r2SCAN molecular dynamics gives a recoiling O atom in InGaZnO4 (layered, Ga/Zn-ordered structure, axes b < a < c, bonded to 2 Ga and 2 Zn, 182-atom cell at 0 K, kicked along [0.39 -1 -0.17], 62° from pointing at a bonded neighbour, on a line that passes 0.5 Å from the O atom 4.2 Å ahead, one trajectory after a recoil of 14.3 eV) (remark: may be off, as a trajectory didn't conserve energy well; may depend on the k-points and the cell's size) a PE at 27.69 fs, referenced to the perfect lattice of 10.75 eV, a PE at 42.12 fs, referenced to the perfect lattice of 9.90 eV, a PE at 62.43 fs, referenced to the perfect lattice of 10.17 eV, a PE at 95.45 fs, referenced to the perfect lattice of 10.26 eV, a PE at 140.16 fs, referenced to the perfect lattice of 10.18 eV and a PE at 207.65 fs, referenced to the perfect lattice of 9.82 eV.